[r²SCAN+rVV10] bare copper(111), H2 adsorbed on a full inhibitor layer of methanethiol (bound by MeSH → CH3S* + ½ H2; 6.1 per nm²), 1.48 nm² supercell: shortest distance from the molecule's H to the surface's H = 2.48 Å, net Bader charge of the adsorbed molecule = 0.00 e
[r²SCAN+rVV10//rev-vdW-DF2] the reaction 13 Al(CH3CH(CH2)CH3)3(g) + 3 TiF4(g) → Ti3Al(s) + 12 Al(CH3CH(CH2)CH3)2F(g) + 15/2 CH3CH(CH3)CH3(g) + 15/2 CH3C(CH2)CH3(g) (remark: this method missed its lab check, putting depositions too far uphill): electronic reaction energy = -0.42 eV, reaction free energy with each gas at 1 bar (200 °C) = -9.57 eV, reaction free energy with each gas at 1 bar (300 °C) = -11.41 eV, reaction free energy with each gas at 1 bar (400 °C) = -13.21 eV
[r²SCAN with half a core hole] a-In–Ga–Zn–O with cation ratio In:Ga:Zn = 2:2:1, O atom (neighbours Ga at 1.80 Å (which has 4 O), Zn at 2.06 Å (5 O), In at 2.09 Å (6 O)), melt-quench model no. 4, without defects, 1 eV smearing, energy calibration from the experimental ZnO peak position (remark: not checked against measurements; a learned potential made the glass): peak cross-section of the O K-edge absorption (1st of 3 peaks) = 1.03 Mb, peak cross-section of the O K-edge absorption (2nd of 3 peaks) = 1.21 Mb, peak cross-section of the O K-edge absorption (3rd of 3 peaks) = 0.52 Mb
[r²SCAN] Ge (Fd-3m) with C on 1.85% of the Ge sites (8.1×10²⁰ cm⁻³), periodic array of neutral dopants, at the undoped r2SCAN lattice, no spin-orbit coupling, conduction band edge taken at L (remark: the same calculation in HSE06 missed its lab check; the band edge that is followed isn't the host's outermost in this method; the doped cell is a semimetal): computed change in the band gap on doping (between the host-like band edges) = -0.211 eV
[PBEsol on HSE06 geometries] ZrSiO4 in I41/amd, N on O's site, charge 0, spin 1/2, about Cs symmetry, nucleus: Si with 3 O at 1.62 Å and 1 N at 1.71 Å, 1.71 Å from the atom with the most spin: net spin on the atom (in its Voronoi cell) = 0.013 electrons
[r²SCAN] PtAl in P213, jump of one host Al atom into a neighboring Al vacancy, 3.02 Å jump with fractional vector -0.19, 0.31, 0.5 (remark: not checked against measurements): energy barrier = 1.03 eV
[r²SCAN] GaAs, point defect P_{As}, charge-neutral: displacement of P from the lattice site = 0.00 Å
[binary-encounter-Bethe (BEB) theory on Hartree-Fock orbitals with an ωB97M-V threshold] gaseous Nb(NtBu)(OH)3, name: (tert-butylimido)trihydroxoniobium (remark: not checked against measurements; Hartree-Fock's electronic state may differ from DFT's): electron-impact ionization rate coefficient (Maxwellian electrons, kT = 2 eV) = 4.2e-16 m³/s, electron-impact ionization rate coefficient (Maxwellian electrons, kT = 3 eV) = 3.4e-15 m³/s, electron-impact ionization rate coefficient (Maxwellian electrons, kT = 5 eV) = 2.3e-14 m³/s, electron-impact ionization rate coefficient (Maxwellian electrons, kT = 10 eV) = 1.3e-13 m³/s
[transition-state theory on ωB97M-V//r²SCAN+rVV10] alpha-cristobalite SiO2(101) with 4.9 surface Si-H sites/nm², reaction Si-H* + MoOCl4 → Si-Cl* + MoHOCl3, A = 1.63 nm², P = 10 Pa (remark: r2SCAN+rVV10 missed its lab check on sticking probabilities): Arrhenius activation energy of the reaction from the adsorbed state (250 °C) = 1.14 eV, log10 of the rate constant of the reaction from the adsorbed state in s⁻¹ (250 °C) = 1.2, log10 of the reverse rate constant in s⁻¹ (250 °C) = -3.9, log10 of the reaction probability per collision (250 °C) = -11.4
[CCSD(T)//ωB97X-D3(BJ)] gas-phase dissociative electron attachment e⁻ + ZnMe(SH) → Zn(SH)⁻ + CH3 (remark: not checked against measurements): thermochemical threshold energy at 0 K = 1.44 eV
[HSE06 on r²SCAN geometries] amorphous InGaZnO4 (cooled at 270 K/ps), O atom (bonded to 1 In and 2 Ga; 2.35 Å from the defect) at an O vacancy (charge 0; the missing O was bonded to 1 In, 2 Ga and 1 Zn; nearest metals Ga at 1.5 Å, Zn at 1.7 Å, Ga at 2.4 Å, In at 2.5 Å and In at 3.5 Å) (remark: such values missed their lab check; a learned potential made the glass): quadrupole coupling C_Q of ¹⁷O = 5.86 MHz
[r²SCAN-D4//ωB97X-D3(BJ)] gas-phase dissociative ionization e⁻ + InMe(NiPr2) → InMe + NiPr2⁺ (rearranged) + 2 e⁻ (remark: not checked against measurements): thermochemical threshold energy at 0 K = 6.29 eV
[scalar-relativistic r²SCAN] Rb + Cd system (two neutral atoms in free space), most stable electronic state found: highest occupied orbital energy (1.3 Å apart) = -2.60 eV, highest occupied orbital energy (1.4 Å apart) = -2.54 eV, highest occupied orbital energy (1.5 Å apart) = -2.47 eV, highest occupied orbital energy (1.6 Å apart) = -2.39 eV, highest occupied orbital energy (1.8 Å apart) = -2.24 eV, highest occupied orbital energy (2 Å apart) = -2.09 eV
[r²SCAN] ZrB2 in No. 191, Mo diffusion by exchange with a vacancy, at a Zr lattice site with a paired Zr vacancy, rich limits bounded by the pure elements or by spontaneously forming vacancies, no competing compounds included (remark: this method missed its lab check; may not be converged with the cell's size; diffusion in real samples may be far faster): activation energy of diffusion with equilibrium vacancies (Zr-rich) = 10.95 eV, activation energy of diffusion with equilibrium vacancies (B-rich) = 7.75 eV
[optB88-vdW//rev-vdW-DF2] SiCl2 adsorbed on Mo(111) (remark: the same calculation in rev-vdW-DF2 missed its lab check; some starts fell apart, so it may be short-lived): adsorption energy (negative if bound) = -3.40 eV, formation energy (against HCl(g), SiH4(g) and H2(g)) = -3.66 eV
[ωB97X-D3(BJ)] gaseous Mn(OH), name: hydroxomanganese: Mn-O distance = 1.841 Å
[r²SCAN] Ir in Fm-3m, in shear on (110) along [1-10], other stresses relaxed (remark: past the first instability in r2SCAN): distance between the Ir-Ir neighbours that the load stretches most (at 31.5% shear strain) = 3.011 Å
[r²SCAN] am-In2O3, H atom (of a hydroxyl; nearest O at 0.992 and 1.81 Å; its O has In at 2.19 Å (which has 5 O), In at 2.34 Å (6 O), In at 2.37 Å (6 O)) at interstitial H (charge -1; as a hydroxyl; nearest metals In at 2.6 Å, In at 2.7 Å, In at 3.0 Å, In at 3.2 Å and In at 3.2 Å) (remark: such values missed their lab check, which had only other elements; a learned potential made the glass; it may ionize in a larger cell; metals trap two of the electrons, and in HSE06 such forms are almost never as stable as charge +1; includes a lasting rearrangement of the glass): quadrupole coupling C_Q of ²H = 0.218 MHz, field-gradient asymmetry η = 0.08
[r²SCAN+rVV10 + SOC] substitutional defect P_S in an unsupported 2H-MoS2 sheet one monolayer thick (remark: such values missed their lab check): transition level above valence band (+1/0) = -0.36 eV, transition level below conduction band (+1/0) = 2.09 eV, transition level relative to the vacuum level (+1/0) = -6.49 eV, transition level above valence band (0/-1) = 0.56 eV, transition level below conduction band (0/-1) = 1.17 eV, transition level relative to the vacuum level (0/-1) = -5.56 eV
[r²SCAN-D4/SMD//B3LYP-D4] the aqueous reaction H3PO4 + Si(OH)2(NHSiH3)2 → SiH3(NH2) + Si(OH)2(NHSiH3)(OP(O)(OH)2), undissociated molecules at 1 mol/L in pure water, no explicit solvent (remark: checked against only a few measurements): Gibbs energy of reaction at 25 °C = -33.1 kJ/mol
[CCSD(T)//PBE0-D3(BJ)] gas-phase reaction TaF3Cl2 → TaF3Cl + Cl: bond dissociation enthalpy at 298 K = 402.1 kJ/mol
[rev-vdW-DF2] interstitial sulfur just below the silicon-terminated (111) surface of C54-phase TiSi2, axes a < b < c, 1.5 S atoms/nm², most stable site 2.15 to 4.3 Å deep (remark: the clean surface is partly reconstructed; metastable, as a structure with a displaced host atom lies over 1 eV lower): vibrational frequency of S in the fixed host (lowest of three modes) = 256 cm⁻¹, vibrational frequency of S in the fixed host (middle of three modes) = 273 cm⁻¹, vibrational frequency of S in the fixed host (highest of three modes) = 480 cm⁻¹
[LAK on r²SCAN geometries] a-In–Ga–Zn–O with cation ratio In:Ga:Zn = 2:3:1, In atom (bonded to 5 O; 3.86 Å from the defect) at an O vacancy holding two H (charge +2; as one H on metal and a hydroxyl; the missing O was bonded to 1 In and 2 Ga; nearest metals Ga at 2.0 Å, In at 2.0 Å, Ga at 2.5 Å, Zn at 3.5 Å and Ga at 3.5 Å) (remark: such values missed their lab check, which had only other elements; a learned potential made the glass): quadrupole coupling C_Q of ¹¹⁵In = 207 MHz
[PBEsol on HSE06 geometries] zircon-type HfSiO4, point defect Al_{Si}, charge +1, spin 1, about C2 symmetry, nucleus: Hf with 8 O at 2.05 to 2.29 Å, 2.19 Å from the atom with the most spin, mean of 2 alike (remark: a lower, rearranged state exists; not a gapped ground state in this method; the isotropic part lacks core polarization): isotropic ¹⁷⁷Hf hyperfine coupling a = -5.21 MHz, axial ¹⁷⁷Hf hyperfine coupling b (A∥ = a + 2b) = -0.20 MHz